DFT results

When Pt3Hg(111) [Pm-3m, #221] (film thickness 6.9 Å) is calculated with DFT (r2SCAN), the average nearest-neighbor distance is 2.792 Å, the vertical distance between the film's topmost and bottommost nuclei is 5.378 Å and the minimum interatomic distance is 2.770 Å. When a 2D slab of W4SSe7 [Cm, #8] (number of layers: 1) is calculated with r2SCAN+D3(BJ), the average nearest-neighbor distance is 2.488 Å, the thickness between the outermost atoms is 3.377 Å and the unit-cell edge length a is 6.570 Å. When Pt2InAs(100) [Pmn21, #31] (film thickness 5.5 Å) is calculated with DFT (LDA), the average nearest-neighbor distance is 2.508 Å, the vertical distance between the film's topmost and bottommost nuclei is 3.782 Å and the minimum interatomic distance is 2.443 Å. When the (010) surface of GeSi2N4 [P21/m] (7.4 Å film) is calculated with DFT (LDA), the average nearest-neighbor distance is 1.703 Å, the vertical distance between the film's topmost and bottommost nuclei is 6.491 Å and the minimum interatomic distance is 1.605 Å. When LiAg3Cl4(100) [C2/m, #12] (film thickness 6.4 Å) is calculated with DFT-PBE, the average nearest-neighbor distance is 2.526 Å, the vertical distance between the film's topmost and bottommost nuclei is 3.971 Å and the minimum interatomic distance is 2.476 Å. We ran DFT-PBE on vacancy-ordered double perovskite rubidium hexabromostannate(111) (film thickness 6.4 Å) and found that its average nearest-neighbor distance is 2.864 Å, its vertical distance between the film's topmost and bottommost nuclei is 3.068 Å and its minimum interatomic distance is 2.656 Å. When the (11-20) surface of LaAgO2 [P63/mmc] (9.6 Å film) is calculated with DFT-PBE, the average nearest-neighbor distance is 2.116 Å, the vertical distance between the film's topmost and bottommost nuclei is 7.404 Å and the minimum interatomic distance is 2.026 Å. When the (010) surface of AuCuSn2 [Imm2] (5.3 Å film) is calculated with DFT-PBE, the average nearest-neighbor distance is 2.691 Å, the vertical distance between the film's topmost and bottommost nuclei is 4.881 Å and the minimum interatomic distance is 2.471 Å.